Calculated properties

RbBa5Fe5WO16 (P63mc)
functional: r²SCAN
total magnetic moment per atom: 0.0 μB per atom

Fe4Os3Ir9 (Pm-3n)
functional: r²SCAN
average volume per atom: 14 Å³/atom